transition-state theory on HSE06-D3(BJ)//r2SCAN+rVV10 run on non-crystalline SiO₂ with 4.1 surface OH groups per square nanometer, reaction C3H9Si* + H2 → C3H10Si + H* at a full inhibitor layer of hexamethyldisilazane (bound by SiMe3(NHSiMe3) + H* → SiC3H9* + SiC3H11N; 2.8 per nm²), surface cell area 1.45 nm², p = 10 Pa (remark: r2SCAN+rVV10 missed its lab check on layers' densities and losses; one patch of a glass that a learned potential made; the loss may only thin the layer; the slab has a lower form) finished: log10 of the net rate per site in s⁻¹ at 150 °C, ignoring competing reactions = -26.7, log10 of the net rate per site in s⁻¹ at 250 °C, ignoring competing reactions = -21.0, log10 of the net rate per site in s⁻¹ at 350 °C, ignoring competing reactions = -17.2, log10 of the net rate per site in s⁻¹ at 450 °C, ignoring competing reactions = -14.4